With rev-vdW-DF2, we obtain for an ordered monolayer of the amine C4H11N (R-NH2 → RNH2*, R = butyl) on (110) face of bare tungsten (grafting density 3.54 molecules/nm², 1 per simulation cell) a number of gauche defects in the tails of 0 per cell, a mean number of surface anchoring bonds of 1 per molecule and a length of the bond between the molecule's nitrogen atom and the surface tungsten atom of 2.30 angstrom. Calculations on an ordered monolayer of the thiol C4H10S (R-SH → RS* + ½ H2, R = butyl) on (0001) face of bare ruthenium (grafting density 3.97 molecules/nm², 1 per simulation cell) with rev-vdW-DF2 yield a number of gauche defects in the tails of 0 per cell, a mean number of surface anchoring bonds of 2 per molecule and an average S–Ru bond length (molecule–surface) of 2.35 angstrom. With rev-vdW-DF2, we obtain for an ordered monolayer of the carboxylic acid C5H10O2 (R-COOH → RCOO* + ½ H2, R = butyl) on (111) face of bare gold (grafting density 4.58 molecules/nm², 1 per simulation cell) (remark: without the herringbone reconstruction) a number of gauche defects in the tails of 0 per cell, a mean number of surface anchoring bonds of 2 per molecule and an average O–Au bond length (molecule–surface) of 2.24 angstrom. With rev-vdW-DF2, we obtain for an ordered monolayer of the phosphonic acid C18H39O3P (R-PO(OH)2 → RPO3H* + ½ H2, R = octadecyl) on (100) face of bare copper (grafting density 4.51 molecules/nm², 2 per simulation cell) a number of gauche defects in the tails of 0 per cell, a mean number of surface anchoring bonds of 2.5 per molecule and an average O–Cu bond length (molecule–surface) of 2.05 angstrom. Calculations on an ordered monolayer of the phosphonic acid C12H27O3P (R-PO(OH)2 → RPO3H* + H*, R = dodecyl, H* on a surface anion) on bare rutile TiO2(110) (grafting density 3.49 molecules/nm², 2 per simulation cell) with rev-vdW-DF2 (remark: sensitive to the slab's thickness; protons moved, so the layer isn't quite the equation's product) yield a number of gauche defects in the tails of 0 per cell, a mean number of surface anchoring bonds of 1.5 per molecule and an average O–Ti bond length (molecule–surface) of 2.09 angstrom. With rev-vdW-DF2, we obtain for an ordered monolayer of the thiol C8H18S (R-SH → RS* + H*, R = octyl, H* on a surface anion) on bare rutile SnO2(110) (grafting density 2.33 molecules/nm², 1 per simulation cell) (remark: sensitive to the slab's thickness) a number of gauche defects in the tails of 0 per cell, a mean number of surface anchoring bonds of 1 per molecule and a length of the bond between the molecule's sulfur atom and the surface tin atom of 2.48 angstrom. With rev-vdW-DF2, we obtain for an ordered monolayer of the thiol C18H38S (R-SH → RS* + H*, R = octadecyl, H* on a surface anion) on bare monoclinic HfO2(-111) (4.58 molecules per nm², 2 per cell) (remark: protons moved, so the layer isn't quite the equation's product) a number of gauche defects in the tails of 0 per cell, a mean number of surface anchoring bonds of 1 per molecule and an average S–Hf bond length (molecule–surface) of 2.76 angstrom. Calculations on an ordered monolayer of the amine C8H19N (R-NH2 → RNH2*, R = octyl) on adsorbate-free α-Al₂O₃(0001) (grafting density 2.56 molecules/nm², 1 per simulation cell) with rev-vdW-DF2 yield a number of gauche defects in the tails of 0 per cell, a mean number of surface anchoring bonds of 1 per molecule and a length of the bond between the molecule's nitrogen atom and the surface aluminum atom of 1.98 angstrom. Calculations on an ordered monolayer of the alkyne C10H18 (R-C≡CH → RCC* + ½ H2, R = octyl) on bare Mo(110) (3.58 molecules per nm², 1 per cell) with rev-vdW-DF2 yield a number of gauche defects in the tails of 0 per cell, a mean number of surface anchoring bonds of 6 per molecule and an average C–Mo bond length (molecule–surface) of 2.21 angstrom. With rev-vdW-DF2, we obtain for an ordered monolayer of the thiol C12H23F3S (R-SH → RS* + H*, R = 12,12,12-trifluorododecyl, H* on a surface anion) on unmodified Cu₂O (111) surface (grafting density 2.15 molecules/nm², 2 per simulation cell) (remark: a non-stoichiometric surface may be more stable; includes a rearrangement of the surface) a number of gauche defects in the tails of 0 per cell, a mean number of surface anchoring bonds of 2.5 per molecule and an average S–Cu bond length (molecule–surface) of 2.28 angstrom. Calculations on an ordered monolayer of the alcohol C4H10O (R-OH → RO* + ½ H2, R = butyl) on (0001) face of bare cobalt (grafting density 5.44 molecules/nm², 2 per simulation cell) with rev-vdW-DF2 yield a number of gauche defects in the tails of 0 per cell, a mean number of surface anchoring bonds of 3 per molecule and an average O–Co bond length (molecule–surface) of 2.02 angstrom. With rev-vdW-DF2, we obtain for an ordered monolayer of the sulfonic acid C8H18O3S (R-SO3H → RSO3* + H*, R = octyl, H* on a surface anion) on bare monoclinic ZrO2(-111) (2.25 molecules per nm², 1 per cell) a number of gauche defects in the tails of 0 per cell, a mean number of surface anchoring bonds of 2 per molecule and an average O–Zr bond length (molecule–surface) of 2.25 angstrom.